Computed values

According to PBEsol+SOC, a (0001) film of EuHg3 (film thickness ~8 Å) (remark: not the ground state) has a density of states within about 0.2 eV of the Fermi level of 1.318 states/eV per atom, a largest spin moment on one atom of 6.606 μB and a largest orbital moment on one atom, in size of 0.304 μB.
At the OFR2 level, Mo in Pm-3n shows a density of states within about 0.2 eV of the Fermi level of 0.553 states/eV per atom.
At the DFT (r2SCAN) level, a (110) film of PdCd (~11 Å thick, outermost Cd replaced by Zn) (remark: doubtful) shows a density of states within about 0.2 eV of the Fermi level of 0.389 states/eV per atom.
At the LAK level, Be substituting for Cu in delafossite LaCuO2 in R-3m (25% Be) (remark: doubtful: the moment doesn't fit the electron count, so bands are partly filled on this k-mesh) shows a theoretical widest gap near the Fermi level of 2.486 eV and a theoretical gap between filled and empty levels of 0.000 eV.
At the optB86b-vdW level, the (010) face of Sr2GeO4 (strontium orthogermanate) in #70 (film thickness 7.8 Å) shows an ionization potential of 5.5 eV.
At the DFT (r2SCAN) level, Hg incorporated on the Cd sublattice in cinnabar-type cadmium(II) telluride in #152 (1 out of 12) shows a lattice constant a of 4.563 Å, a lattice constant c of 10.47 Å, a mean distance from the doped site to its 4 nearest neighbours of 2.884 Å and a change in volume per atom of 0.074 %.
According to MVS, InP (indium monophosphide) has a theoretical widest gap near the Fermi level of 1.886 eV and a theoretical gap between filled and empty levels of 1.886 eV. When it is measured, the band gap is 1.3 eV (p-type).
According to HISS, Hf2ZnIn in #123 has a density of states within about 0.2 eV of the Fermi level of 0.657 states/eV per atom.
According to EAM (force field), Ta4Mo5 in #139 has a lowest optical phonon at the zone centre (negative if imaginary) of 84.04 cm⁻¹.
At the r²SCAN+rVV10 level, a La2Y4Sn3O2(101) slab in #139 (film thickness 13.7 Å) shows a work function of 2.7 eV.
According to DFT (PBEsol), Ta4Cr3 in #191 has a volume of 15 Å³ per atom.
According to r²SCAN+D3(BJ), Y incorporated on the Ba sublattice (4-fold site) in ordered Ba2.5Sr0.5Mg2 in #123 (1 out of 20) has a substitution energy of 0.6 eV.
At the hybrid DFT (HSE06) level, P incorporated on the N sublattice (3-fold site) in Hf3N2O3 in #36 (1 out of 8) shows a theoretical widest gap near the Fermi level of 2.979 eV and a theoretical gap between filled and empty levels of 2.979 eV.
At the hybrid DFT (HSE06) level, AgAlSe2 in P-4m2 shows a bulk modulus of 57 GPa.
According to r²SCAN+D3(BJ)-ATM, a sheet of Bi2Sb4Se3Te6 in Cm (2 layers) has a mean electron mass of 0.10 electron masses.
At the DFT (PBEsol) level, a PrAu2Si2(100) slab in #139 (film thickness 4.2 Å) (remark: doubtful) shows a density of states within about 0.2 eV of the Fermi level of 1.622 states/eV per atom.
According to DFT (PBEsol), La5P4S in I4/mmm has an elastic constant C33 of 189.7 GPa, an elastic constant C44 of 31.60 GPa, a Poisson's ratio (Hill average) of 0.258, a longitudinal speed of sound in a polycrystal of 5.164 km/s, a transverse speed of sound in a polycrystal of 2.950 km/s and an elastic Debye temperature of 328.3 K.
According to DFT (r2SCAN), a neutral Ga vacancy in TlGaF6 in #148 (pure-element reservoirs, 32-atom supercell) has a defect formation energy of 14.3 eV.
At the MACE-MPA-0 (machine-learned potential) level, the (100) surface of BaMg2O3 in Immm (7.1 Å film) shows a surface energy of 1.1 J/m².
At the DFT (PBEsol) level, a V4Au2CN(10-10) slab in #164 (film thickness 5.0 Å) shows a work function of 3.9 eV.
At the SCAN+rVV10 level, an ordered Hg0.4Zn0.6Se(100) slab in #44 (film thickness 8.2 Å) (remark: doubtful: it includes the strain energy of another functional's geometry) shows a surface energy of 0.4 J/m².
At the rMS-RPBEl level, Pb incorporated on the Ir sublattice in A15 V3Ir (with 25% lead) shows a density of states within about 0.4 eV of the Fermi level of 0.961 states/eV per atom.
At the DFT (PBEsol) level, the (010) surface of Ca2MgWO6 in P21/c (11.1 Å film) shows an electron affinity of 3.4 eV.
At the DFT (r2SCAN) level, CsNaMg2Sb2 in P4mm shows a lattice constant a of 4.746 Å and a lattice constant c of 9.243 Å.